First-principles data

Fe2Ni in P-3m1, -1.2% biaxial strain in the (0001) plane / EAM (force field) / mean atomic volume: 10.8 Å3/atom
Fe₂CeCaO₆ in R32, rhombohedral, at 8 GPa / DFT (PBE) / largest local spin magnetic moment μ_spin: 2.247 μB
CoTi₂Si in F-43m, cubic, biaxially strained by +2% in the (001) plane / DFT-LDA / largest local spin magnetic moment μ_spin: 1.220 μB / E_strained − E_unstrained: 7.929 meV/atom / half-trace of the in-plane stress tensor (compression negative): 4.884 GPa
copper(I) aluminate in P3m1, trigonal / SevenNet-0 (machine-learned potential) / lowest ω_opt(Γ) (< 0 if imaginary): 39.52 1/cm
MoCo3 in Pm-3m / DFT (PBEsol) / Debye temperature derived from elastic moduli: 582.8 K
HgMnSSe in R3m / HSEsol / magnetic moment: 0.00 Bohr magnetons per atom
Cu₃Au₇ in C2, monoclinic, +3% (100) biaxial strain, out-of-plane dimension fixed / DFT (PBE) / half-trace of the in-plane stress tensor (compression negative): 6.960 GPa
2H-carborundum, biaxially strained by -1.5% in the (0001) plane / DFT (PBEsol) / (0001) out-of-plane strain: 0.326 %
ZnCd₂SeTe₂ in Imm2, orthorhombic / DFT (PBEsol) / mean atomic volume: 30.1 Å3/atom
BiTiBaNaO₆ in F-43m, cubic / MACE-MPA-0 (machine-learned potential) / ΔHf: -2.18 eV per atom
MoW₂Ge₃Si₃ in I4mm, tetragonal / DFT (r2SCAN) / ΔHf: -0.14 eV per atom
α-quartz SiO2 in P3221, +1% uniaxial strain along [0001] / PW91 / electron effective mass: 0.51 m_0 [lab value: SiO2 (amorphous): electron mass 0.5 m_e (film, tunnelling effective mass, thermally grown thin oxide, Fowler-Nordheim tunnelling)]